DFT results

Task: estimate the r2SCAN+rVV10 result for trigonal iridium disulfide (IrS2) (P-3m1, no. 164) (no spin).
Answer: theoretical density 8.26 g cm⁻³, energy of cohesion 4.97 eV/atom and D(EF) 0.442 per eV per atom
Measurements on IrS2 (Pnma) find a density of 8.43 g/cm³ (298 K) and a cohesive energy of 4.77 eV per atom.